Simulation summary

1. HF2⁻-induced Ge–Ge cleavage of GeH2(GeH3)-GeH3 in water (cluster model for Ge), adduct-free direct pathway, 1 M etchant, 4 added explicit waters: ωB97M-V/C-PCM//B3LYP-D4 (remark: this method missed its lab check; no saddle was found, so a constrained structure stands in for it) Gibbs energy of the first transition state relative to the separated reactants (Ge-F forms and Ge-Ge breaks, 25 °C) 143.2 kJ/mol
2. cleavage of the Si–O bond by aqueous HF2⁻ in the Si(OSiH3)F2-OSiH3 cluster model of SiO2, associative pathway, 4 additional explicit waters, etchant concentration 1 mol/L: r2SCAN-D4/SMD//B3LYP-D4 (remark: this method missed its lab check; in ωB97M-V/SMD it lies below a neighboring minimum, so is no barrier from that side) Gibbs energy of the first transition state relative to the separated reactants (Si-F forms, 25 °C) 20.7 kJ/mol, Gibbs energy of the third transition state relative to the separated reactants (H transfer, 25 °C) -18.4 kJ/mol
3. hydrolytic Si–O bond scission of SiH3-OH by H3O⁺ in aqueous acid, associative pathway, 3 additional explicit waters, etchant concentration 1 mol/L: DLPNO-CCSD(T)/CBS//B3LYP-D4 plus ωB97M-V/SMD solvation (remark: this method missed its lab check; in ωB97M-V/SMD it lies below a neighboring minimum, so is no barrier from that side; probably too high, as the hydronium must stay beside the bond) Gibbs energy of the first transition state relative to the separated reactants (Si-O forms and H transfer, 25 °C) 42.1 kJ/mol, Gibbs energy of the second transition state relative to the separated reactants (Si-O breaks and H transfer, 25 °C) 48.0 kJ/mol
4. the aqueous cleavage of the Si-N bond of SiF3-N(SiH3)2 (a cluster model of silicon nitride) by OH⁻, 4 further explicit waters, etchant at 1 mol/L, associative path: LC-ωPBE-D3(BJ)/SMD//B3LYP-D4 (remark: this method missed its lab check; no saddle was found, so a constrained structure stands in for it; in ωB97M-V/SMD it lies below a neighboring minimum, so is no barrier from that side) Gibbs energy of the first transition state relative to the separated reactants (Si-O forms, 25 °C) 34.2 kJ/mol
5. combined attack of HF and H3O⁺ on a Hf(OH)F2-OHf(OH)3 cluster representing HfO2 with Hf–O bond rupture in aqueous medium, with 3 extra waters treated explicitly, 1 mol L⁻¹ preassembled etchant, metal first coordinates the incoming group: ωB97M-V/SMD//B3LYP-D4 (remark: this method missed its lab check; a structure keeps a stray imaginary mode; includes the metal's uptake of water; the metal may hold too few waters; forms with a further bridge, which can be much lower, were left out) Gibbs energy of the first transition state relative to the separated reactants (Hf-F forms, 25 °C) -141.0 kJ/mol
6. the aqueous cleavage of the Sn-O bond of SnF3-OSn(OH)3 (a cluster model of SnO2) by H3PO4, 3 further explicit waters, etchant at 1 mol/L, a path on which the metal first binds the new group: PBE0-D3(BJ)/SMD//B3LYP-D4 (remark: this method missed its lab check; no saddle was found, so a constrained structure stands in for it; includes the metal's uptake of water; the metal may hold too few waters; forms with a further bridge, which can be much lower, were left out) Gibbs energy of the first transition state relative to the separated reactants (Sn-O forms, 25 °C) -107.8 kJ/mol, Gibbs energy of the second transition state relative to the separated reactants (Sn-O breaks, 25 °C) -101.9 kJ/mol
7. reaction SiF3-Si(OH)3 + HF2⁻ (Si-Si cleavage, aqueous, Si cluster model), associative pathway, 3 additional explicit waters, etchant concentration 1 mol/L: ωB97M-V/C-PCM//B3LYP-D4 (remark: this method missed its lab check; in ωB97M-V/SMD it lies below a neighboring minimum, so is no barrier from that side) Gibbs energy of the first transition state relative to the separated reactants (Si-F forms, 25 °C) 1.9 kJ/mol
8. F⁻-mediated splitting of GeH2(SiH3)-OH (SiGe model cluster) at its Ge–O bond under aqueous conditions, associative pathway, 3 additional explicit waters, etchant concentration 1 mol/L: LC-ωPBE-D3(BJ)/SMD//B3LYP-D4 (remark: this method missed its lab check; no saddle was found, so a constrained structure stands in for it) Gibbs energy of the first transition state relative to the separated reactants (Ge-F forms, 25 °C) 68.1 kJ/mol, Gibbs energy of the second transition state relative to the separated reactants (Ge-O breaks and H transfer, 25 °C) 89.5 kJ/mol
9. aqueous reaction SiF3-N(SiH3)2 + HF2⁻ (Si–N scission, SiN_x cluster model), with 1 more explicit water and 1 M etchant, adduct-forming associative path: LC-ωPBE-D3(BJ)/SMD//B3LYP-D4 (remark: this method missed its lab check; no saddle was found, so a constrained structure stands in for it; in ωB97M-V/SMD it lies below a neighboring minimum, so is no barrier from that side; with so few waters the separated reactants lie too high, so the etchant seems too reactive) Gibbs energy of the first transition state relative to the separated reactants (Si-F forms, 25 °C) 35.1 kJ/mol
10. the aqueous cleavage of the Si-N bond of Si(OSiH3)(NH2)2-NHSiH3 (a cluster model of silicon oxynitride) by water (helped by H3PO4), 3 further explicit waters, etchant at 1 mol/L, associative path: LC-ωPBE-D3(BJ)/SMD//B3LYP-D4 (remark: this method missed its lab check; no saddle was found, so a constrained structure stands in for it) Gibbs energy of the first transition state relative to the separated reactants (Si-O forms, 25 °C) 10.3 kJ/mol
11. OH⁻-induced cleavage of the Si-C bond of SiF3-C6H5 in water (cluster model of an as-deposited or plasma-treated low-k film), associative pathway, 3 additional explicit waters, etchant concentration 1 mol/L: PBE0-D3(BJ)/SMD//B3LYP-D4 (remark: this method missed its lab check; no saddle was found, so a constrained structure stands in for it) Gibbs energy of the first transition state relative to the separated reactants (Si-O forms and H transfer, 25 °C) 33.8 kJ/mol
12. the aqueous cleavage of the Si-O bond of SiH2(GeH3)-OH (a cluster model of SiGe) by F⁻, 3 further explicit waters, etchant at 1 mol/L, associative path: r2SCAN-D4/SMD//B3LYP-D4 (remark: this method missed its lab check; no saddle was found, so a constrained structure stands in for it) Gibbs energy of the first transition state relative to the separated reactants (Si-F forms, 25 °C) 45.5 kJ/mol, Gibbs energy of the second transition state relative to the separated reactants (Si-O breaks and H transfer, 25 °C) 78.5 kJ/mol
13. cleavage of the Si–O bond by aqueous OH⁻ in the SiF3-OSiH3 cluster model of SiO2, associative pathway, 4 additional explicit waters, etchant concentration 1 mol/L: PBE0-D3(BJ)/SMD//B3LYP-D4 (remark: this method missed its lab check; no saddle was found, so a constrained structure stands in for it; in ωB97M-V/SMD it lies below a neighboring minimum, so is no barrier from that side) Gibbs energy of the first transition state relative to the separated reactants (Si-O forms and H transfer, 25 °C) 32.6 kJ/mol
14. Sn–O bond cleavage in Sn(CH3)(OH)2-OSn(OH)2CH3 (tin-oxo photoresist cluster model) by HBr in aqueous solution, with 3 extra waters treated explicitly, 1 mol L⁻¹ preassembled etchant, metal first coordinates the incoming group: LC-ωPBE-D3(BJ)/SMD//B3LYP-D4 (remark: this method missed its lab check; includes the metal's uptake of water; the metal may hold too few waters; forms with a further bridge, which can be much lower, were left out) Gibbs energy of the first transition state relative to the separated reactants (Sn-Br forms, 25 °C) -31.4 kJ/mol, Gibbs energy of the second transition state relative to the separated reactants (Sn-O breaks, 25 °C) -37.3 kJ/mol, Gibbs energy of the product complex relative to the separated reactants (25 °C) -46.7 kJ/mol
15. NH4⁺-assisted Si–O cleavage by aqueous HF2⁻ in the Si(OSiH3)(OH)F-OSiH3 model of SiO2, 3 additional explicit water molecules, 1 M preassociated etchant, associative pathway: PBE0-D3(BJ)/SMD//B3LYP-D4 (remark: this method missed its lab check; in ωB97M-V/SMD it lies below a neighboring minimum, so is no barrier from that side) Gibbs energy of the first transition state relative to the separated reactants (Si-F forms, 25 °C) 34.0 kJ/mol
16. Si–H bond cleavage in the silicon cluster model Si(SiH3)2F-H by NH2O⁻ in aqueous solution, associative pathway, 3 additional explicit waters, etchant concentration 1 mol/L: PBE0-D3(BJ)/SMD//B3LYP-D4 (remark: this method missed its lab check; no saddle was found, so a constrained structure stands in for it) Gibbs energy of the first transition state relative to the separated reactants (Si-O forms and H transfer, 25 °C) 28.1 kJ/mol
17. the aqueous cleavage of the Si-O bond of SiF3-OSi(OH)3 (a cluster model of SiO2) by HF2⁻, 4 further explicit waters, etchant at 1 mol/L, associative path: r2SCAN-D4/SMD//B3LYP-D4 (remark: this method missed its lab check; in ωB97M-V/SMD it lies below a neighboring minimum, so is no barrier from that side) Gibbs energy of the first transition state relative to the separated reactants (Si-F forms and H transfer, 25 °C) -1.7 kJ/mol, Gibbs energy of the third transition state relative to the separated reactants (H transfer, 25 °C) -51.5 kJ/mol
18. solution-phase oxidation by HO2⁻ of the Ge–Si linkage in GeH2F–SiH3 (a cluster mimicking SiGe, with water as solvent), reactants plus 3 explicit H2O, etchant conc. 1 M, multistep oxidative route: ωB97M-V/C-PCM//B3LYP-D4 (remark: this method missed its lab check; no saddle was found, so a constrained structure stands in for it; in ωB97M-V/SMD it lies below a neighboring minimum, so is no barrier from that side) Gibbs energy of the first transition state relative to the separated reactants (Ge-O forms, 25 °C) 10.2 kJ/mol
19. the aqueous cleavage of the Si-O bond of Si(CH3)2(OH)-OSiH3 (a cluster model of a low-k organosilicate) by H2PO4⁻, 3 further explicit waters, etchant at 1 mol/L, associative path: ωB97M-V/C-PCM//B3LYP-D4 (remark: this method missed its lab check; in ωB97M-V/SMD it lies below a neighboring minimum, so is no barrier from that side) Gibbs energy of the first transition state relative to the separated reactants (Si-O forms and H transfer, 25 °C) 90.6 kJ/mol
20. Ga–O scission reaction between H3PO4 and a water-solvated gallium silicate cluster (Ga(OH)2(H2O)-OSi(OH)3), extra explicit waters: 3, etchant: 1 M, path: new group binds to the metal first: r2SCAN-D4/SMD//B3LYP-D4 (remark: this method missed its lab check; in ωB97M-V/SMD it lies below a neighboring minimum, so is no barrier from that side; includes the metal's uptake of water; the metal may hold too few waters; forms with a further bridge, which can be much lower, were left out) Gibbs energy of the first transition state relative to the separated reactants (Ga-O forms and H transfer, 25 °C) -14.4 kJ/mol, Gibbs energy of the third transition state relative to the separated reactants (H transfer, 25 °C) -48.9 kJ/mol
21. the aqueous cleavage of the Si-Ge bond of SiH2(GeH3)-GeH3 (a cluster model of SiGe) by water, 2 further explicit waters, in pure water, direct path with no adduct: ωB97M-V/SMD//B3LYP-D4 (remark: this method missed its lab check; no saddle was found, so a constrained structure stands in for it) Gibbs energy of the first transition state relative to the separated reactants (Si-O forms, Si-Ge breaks and H transfer, 25 °C) 126.7 kJ/mol
22. SiF3-N(SiH3)2 + H2O reaction in aqueous solution (Si–N cleavage, silicon nitride cluster model), pure water, 4 explicit water molecules added, via the associative pathway: PBE0-D3(BJ)/SMD//B3LYP-D4 (remark: this method missed its lab check; no saddle was found, so a constrained structure stands in for it) Gibbs energy of the first transition state relative to the separated reactants (Si-O forms, 25 °C) 34.1 kJ/mol
23. Ge–H bond scission by NH2O⁻(aq) in the SiGe model cluster GeH2(SiH3)–H, associative pathway, 3 additional explicit waters, etchant concentration 1 mol/L: DLPNO-CCSD(T)/CBS//B3LYP-D4 plus ωB97M-V/SMD solvation (remark: this method missed its lab check; in ωB97M-V/SMD it lies below a neighboring minimum, so is no barrier from that side) Gibbs energy of the first transition state relative to the separated reactants (Ge-O forms, 25 °C) 83.0 kJ/mol
24. water attack on the Si-O bond of Si(OH)F2-OH, assisted by H3PO4, in aqueous solution, associative pathway, 3 additional explicit waters, etchant concentration 1 mol/L: ωB97M-V/SMD//B3LYP-D4 (remark: this method missed its lab check) Gibbs energy of the first transition state relative to the separated reactants (Si-O forms, 25 °C) 38.1 kJ/mol, Gibbs energy of the first intermediate relative to the separated reactants (adduct, 25 °C) 34.8 kJ/mol, Gibbs energy of the second transition state relative to the separated reactants (H transfer, 25 °C) 39.9 kJ/mol, Gibbs energy of the third intermediate relative to the separated reactants (adduct, 25 °C) 27.8 kJ/mol, Gibbs energy of the fourth transition state relative to the separated reactants (Si-O breaks, 25 °C) 30.2 kJ/mol, Gibbs energy of the product complex relative to the separated reactants (25 °C) 11.8 kJ/mol